Task: estimate the r2SCAN result for interstitial N complexed with interstitial N in wurtzite AlN (P6_3mc) (charge -1, C1 symmetry, atom: one of the defect's two N, with 1 N and 3 Al as neighbours) (remark: the defect has a further local mode, which wasn't calculated).
Answer: Einstein wavenumber ν̃_E in the stiffest direction with the remaining atoms held fixed 982 1/cm, Einstein-oscillator wavenumber ν̃_E for one atom vibrating along its second-stiffest axis in an otherwise rigid lattice 740 1/cm and Einstein-oscillator wavenumber ν̃_E for one atom vibrating along its axis of smallest force constant in an otherwise rigid lattice 521 1/cm

Task: estimate the HISS result for Mg at the Ti position in rutile (TiO2) (total spin moment of 0 μB in the 0 charge state and 1 μB in the -1 charge state, with a metastable structure in the -1 charge state) (remark: the same atoms are lower as another defect; one charge is never the lowest (negative U); depends on the cell's size; the host also self-traps holes; such values missed their lab check).
Answer: emission linewidth at 0 K for hole capture by the -1 charge state 0.63 eV

Q: What does r2SCAN give for Pb on Ti's site at the I2 stacking fault on (0001) in Ti (P63/mmc) (remark: not checked against measurements; this method probably overstates the magnetism)?
A: The E_seg at the site nearest the fault plane, negative for binding is -0.533 eV.

Q: What does r2SCAN give for a 3H-decorated Si vacancy near the Si2N2O/Si(001) interface (3.5 Å on the silicon side of interface no. 1) (remark: one site in one model; a nearby site is lower; a lower state of another sort isn't counted; a broken-symmetry spin state; an unsure charge correction; not checked against measurements)?
A: The passivation energy gain relative to 3 free H atoms (positive = bound), for charge +2 both with and without the added atoms is 11.30 eV and the passivation energy gain relative to 3 free H atoms (positive = bound), for charge -1 both with and without the added atoms is 9.63 eV.

Q: What does ωB97M-V without VV10//ωB97X-D3(BJ) give for gaseous Mo(acac)3 (name: tris(acetylacetonato)molybdenum)?
A: The μ is 0.03 D.

Task: estimate the binary-encounter-Bethe (BEB) theory on G0W0 levels//ωB97X-D3(BJ) result for gaseous RhBr3 (name: rhodium tribromide) (remark: not checked against measurements; a ground state's spin is unsure).
Answer: total EI cross section (70 eV) 18.6 Å², total EI cross section (100 eV) 17.7 Å², total EI cross section (200 eV) 13.7 Å², total EI cross section (500 eV) 7.88 Å² and total EI cross section (1000 eV) 4.73 Å²

Task: estimate the r2SCAN+rVV10 result for the nonpolar orthorhombic Pbcn polymorph of HfO2 at cation fractions of 9.38% Al and 9.38% P (fully relaxed, single Hf26Al3P3O64 SQS).
Answer: Q_Bader(Al), mean 2.60 e, Q_Bader(Hf), mean 2.73 e, Q_Bader(P), mean 3.75 e and Q_Bader(O), mean -1.41 e

Task: estimate the PBEsol ΔSCF on r2SCAN geometries result for Cl at the O position complexed with Ga at the Al position in α-Al2O3 (charge -1, atom: Cl with 3 Al at 2.13 to 2.23 Å, 1 Ga at 2.55 Å and 4 O at 2.69 to 2.74 Å, part of the defect) (remark: such values missed their lab check, which had only other elements).
Answer: Cl 2p binding energy minus that of chlorine substituting for oxygen in charge state +1 -1.56 eV

Task: estimate the PBEsol result for the band of the bend of OH bonded to Al (mixed with the symmetric Al-O stretch of OH bonded to Al; skeletal bend at Al bonded to four O; the higher in wavenumber of 2 such; one mode per cell) at the reacting site before the step Al-O-H* + HfCl4 → Al-O-HfCl3* + HCl (earlier: AlMe3 monomer binds at O-H and loses Me as CH4, then H2O replaces the grafted group's Me with OH, releasing CH4 (twice)) on α-cristobalite SiO2(101) with 4.9 single silanols per nm² (1.6 nm² cell) (remark: not checked against measurements; less sure, as it couples to atoms that were held; rough, from few k-points).
Answer: integrated IR absorption intensity per cell, summed over both in-plane polarisations 66 km/mol

Q: What does r2SCAN give for an O atom (of a hydroxyl; neighbours Zn at 2.12 Å (which has 5 O), In at 2.18 Å (5 O), In at 2.34 Å (6 O); H at 0.987 Å; 0.99 Å from the defect) at interstitial H (charge +1; as a hydroxyl; nearest metals In at 2.5 Å, Zn at 2.5 Å, In at 2.6 Å, In at 2.8 Å and In at 3.0 Å) in amorphous InGaZnO_x (In/Ga/Zn molar ratio 4/1/1) (remark: not checked against measurements; a learned potential made the glass; without the cell's charged background, about 0.2 eV higher per unit of positive charge; with the core hole its sign may differ)?
A: The initial-state ΔBE(O 1s) vs. the O mean in the defect-free film is 1.29 eV and the initial-state O 1s core-level shift (CLS) from the same atom's binding energy in the pristine structure is 1.65 eV.

Task: estimate the optB86b-vdW on r2SCAN geometries result for Nb diffusion by exchange with a vacancy in cubic NiAl (Pm-3m) (Ni-site species + V_Ni pair, chemical-potential range cut off by elemental precipitation or spontaneous vacancies, stability against other compounds not imposed) (remark: the same calculation in r2SCAN missed its lab check; an upper bound; diffusion in real samples may be far faster).
Answer: Q with thermal equilibrium vacancies (Ni-rich limit) 3.41 eV and Q with thermal equilibrium vacancies (Al-rich limit) 2.35 eV

Q: What does optB88-vdW//rev-vdW-DF2 give for the reaction TaBr5(g) + H2(g) + NH3(g) → TaN(s) + 5 HBr(g) (remark: this method missed its lab check, putting depositions too far uphill)?
A: The electronic reaction energy ΔEr is 2.39 eV, the Gibbs free energy of reaction at 200 °C and 1 bar partial pressure of each gas is 0.83 eV, the Gibbs free energy of reaction at 300 °C and 1 bar partial pressure of each gas is 0.59 eV and the Gibbs free energy of reaction at 400 °C and 1 bar partial pressure of each gas is 0.34 eV.

Q: What does r2SCAN on HSE06 geometries give for Cu at the Zn position complexed with Sn at the Zn position in B4 ZnO (charge +2, spin 1/2, about C1 symmetry, nucleus: O with 1 Cu at 1.89 Å and 3 Zn at 1.95 to 2.01 Å, 1.89 Å from the atom with the most spin)?
A: The CQ(¹⁷O) is -1.41 MHz and the atomic spin population (Voronoi partitioning) is 0.087 electrons.

Task: estimate the rev-vdW-DF2 result for Cu(CH3C(O)CHC(CH2)O)(P(CH3)3) adsorbed on Al/Cu-terminated θ-CuAl2(101) (remark: some starts fell apart, so it may be short-lived).
Answer: nearest surface Al distance from adsorbate Cu 2.43 angstrom, shortest adsorbate-surface Cu-Cu bond length 2.62 angstrom, nearest surface Al distance from adsorbate C 2.24 angstrom, nearest surface Al distance from adsorbate O 1.86 angstrom, maximum C–C bond distance in the adsorbate 1.49 angstrom and adsorbate Cu–O bond length 2.23 angstrom

Task: estimate the HSE06 on r2SCAN+rVV10 geometries result for polar orthorhombic (Pca21) HfO2 with Y on 12.5% of the cation sites and compensating vacancies on 3.12% of the O sites ((111) film at -2% biaxial strain, one quasi-random Hf28Y4O62 cell) (remark: not checked against measurements).
Answer: calculated bandgap energy (counting any defect levels) 5.49 eV

Task: estimate the HSE06 result for interstitial H near the interface of SiO2 on Si(110) (4.4 Å into the amorphous SiO2 from interface 1, bonded to 1 O at charge +1, bonded to 1 Si at charge -1, Fermi level at the VBM of Si, against H2 molecules) (remark: one site in one model; not checked against measurements).
Answer: formation energy of the defect with charge q = 0 2.32 eV

Q: What does r2SCAN+rVV10 give for layered hexagonal phase of AlN containing magnesium at 16.7% and titanium at 16.7% of the cation sites, constrained to stay flat (pinned to the wurtzite polymorph's (0001) surface mesh, biaxial in-plane strain of +3%, cation disorder from a single Al32Mg8Ti8N48 SQS)?
A: The Q_Bader(Al), mean is 2.52 e, the Q_Bader(Mg), mean is 1.70 e, the Q_Bader(Ti), mean is 2.05 e and the Q_Bader(N), mean is -2.31 e.

Q: What does CCSD(T)//ωB97X-D3(BJ) give for the gas-phase dissociative ionization e⁻ + Zr(OMe)4 → Zr(OMe)3 + OCH3⁺ (rearranged) + 2 e⁻ (remark: not checked against measurements)?
A: The Eth (thermochemical, 0 K) is 12.07 eV.

Q: What does PBE0-D3(BJ)//ωB97X-D3(BJ) give for W(NH2)2Cl4 + NH3 → W(NH2)3Cl3 + HCl (gas-phase protonolysis) (remark: the same calculation in ωB97M-V missed its lab check on transition metals' reaction enthalpies)?
A: The ΔH of reaction at 298 K is 14.4 kJ/mol.

Task: estimate the r2SCAN result for interstitial boron at the coincidence interface joining the (110) face of tetragonal WSi2 to the tantalum-terminated (0001) face of TaN in the WC structure (one impurity atom per 0.71 nm², near-coincidence match of 4:9 surface cells, in-plane rotation 0.2°, misfit accommodated by straining TaN 3.1% and 2.3%) (remark: not checked against measurements; an idealized interface, with no sites tried inside the TaN; the host has moments that may be an artifact; the conductor would break within itself first).
Answer: ΔEFS of an interstitial solute, bulk WSi2 site to TaN fracture surface (negative if bound) -3.19 eV

Q: What does PBEsol on HSE06 geometries give for S at the O position in quartz-type GeO2 (spin-1/2 center with charge +1 and roughly C1 symmetry) (remark: a lower, rearranged state exists)?
A: The integrated spin density summed over all Ge sites is 0.00 electrons, the integrated spin density summed over all O sites is 0.30 electrons and the integrated spin density summed over all S sites is 0.70 electrons.

Task: estimate the ωB97M-V//ωB97X-D3(BJ) result for the reactant complex of the protolysis reaction SnCl2 + HN(CH3)2 → Sn(N(CH3)2)Cl + HCl in the gas phase (singlet spin state) (remark: not checked against measurements).
Answer: enthalpy minus the summed enthalpies of the isolated reactants, all at 298 K -111.8 kJ/mol

Q: What does LAK on r2SCAN geometries give for a Zn atom (bonded to 4 O; 3.81 Å from the defect) at an O vacancy (charge +2; the missing O was bonded to 2 Ga and 1 Zn; nearest metals Ga at 2.0 Å, Zn at 2.5 Å, Zn at 3.1 Å, Ga at 3.2 Å and Zn at 3.4 Å) in amorphous InGaZnO_x (In/Ga/Zn molar ratio 1/3/6) (remark: such values missed their lab check; a learned potential made the glass; includes a lasting rearrangement of the glass)?
A: The ⁶⁷Zn quadrupolar coupling constant C_Q is -21.9 MHz.

Q: What does r2SCAN give for a Zn atom (bonded to 5 O; 2.29 Å from the defect) at interstitial H (charge -1; as H on metal; nearest metals Ga at 1.5 Å, Zn at 2.3 Å, Ga at 3.1 Å, Ga at 3.2 Å and Ga at 3.2 Å) in amorphous InGaZnO_x (In/Ga/Zn molar ratio 1/2/1) (remark: not checked against measurements; a learned potential made the glass; usually not the lowest form at this charge; without the cell's charged background, about 0.2 eV higher per unit of positive charge; with the core hole its sign may differ)?
A: The initial-state ΔBE(Zn 1s) vs. the Zn mean in the defect-free film is -0.55 eV and the initial-state Zn 1s core-level shift (CLS) from the same atom's binding energy in the pristine structure is 0.11 eV.

Task: estimate the LAK on r2SCAN geometries result for a Ga atom (bonded to 4 O at 1.78 to 1.89 Å) in Ga-Zn-O in the amorphous phase (Ga:Zn at. ratio 5:1) (defect-free, melt-quenched sample 7) (remark: such values missed their lab check; a learned potential made the glass).
Answer: C_Q(⁷¹Ga) -14.2 MHz

Task: estimate the ωB97M-V//ωB97X-D3(BJ) result for SiHCl3 + CH3CH2OH → SiHCl2OCH2CH3 + HCl (gas-phase protonolysis) (remark: this method missed its lab check on activation energies; part of the path wasn't followed, so the barrier may be higher).
Answer: enthalpy of the singlet transition state relative to the separated reactants at 298 K 40.2 kJ/mol

Q: What does r2SCAN with HSE06 band edges give for Br at the Se position in cubic MgZn7Se8 (F-43m) (ordered alloy, 16e site, 3Zn+1Mg neighbours, mean bond 2.47 Å, μi set to the pure elemental phases) (remark: not checked against measurements)?
A: The ΔHf (EF = E_VBM + Eg/2) is 0.15 eV and the energetically most favorable charge state, Fermi level halfway between VBM and CBM is 1 e.

Q: What does HSE06 give for Co on Si's site in Si2N2O (Cmc21) (charge 0, spin 5/2, about C1 symmetry, nucleus: Co with 1 O at 1.78 Å and 3 N at 1.81 to 1.84 Å, part of the defect and with the most spin) (remark: transition-metal guests' couplings missed their lab check; the orbital term is left out, and may be large)?
A: The ⁵⁹Co Fermi contact coupling constant is -132 MHz and the ⁵⁹Co dipolar hyperfine term A_dip (A∥ = A_iso + 2A_dip) is -6.19 MHz.

Q: What does LAK on r2SCAN geometries give for V-doped ZnO (P63mc, 2.78% of Zn sites substituted, 1.2×10²¹ cm⁻³) (non-SOC calculation, ordered array of neutral impurities, host at its undoped r2SCAN lattice constants) (remark: not checked against measurements; one dopant per cell can't show mixed charge states)?
A: The number of conduction electrons per impurity atom is 1.

Task: estimate the HISS result for V_O near the interface of SiO2 on Si0.75Ge0.25(110), Si0.75Ge0.25 lattice-matched in plane to Si (within a-SiO2, 3.4 Å beyond interface 2, first shell of 2 Si) (remark: one site in one model; one charge is only metastable; its rebonding leaves an atom further out short of a bond; the same calculation in HSE06 missed its lab check).
Answer: thermodynamic charge transition level ε(+2/0) referenced to the Si0.75Ge0.25 valence band maximum -0.26 eV

Task: estimate the r2SCAN+rVV10 with HSE06 band edges result for an interstitial Mo atom in tetragonal MgZnSe2 (P-4m2) (chemically ordered alloy, elemental reservoirs (Δμi = 0 for all species)) (remark: a lower state may be missing; not checked against measurements).
Answer: ΔHf (EF = E_VBM + Eg/2) 3.79 eV and energetically most favorable charge state, Fermi level halfway between VBM and CBM 2 e

Task: estimate the PBEsol on HSE06 geometries result for Ge at the Si position complexed with P at the Si position in β-Si3N4 (P6_3/m) (charge 0, spin 1/2, about C1 symmetry, nucleus: P with 4 N at 1.57 to 1.67 Å, part of the defect, 3.07 Å from the atom with the most spin) (remark: this charge is never the stable one).
Answer: atomic spin population (Voronoi partitioning) 0.053 electrons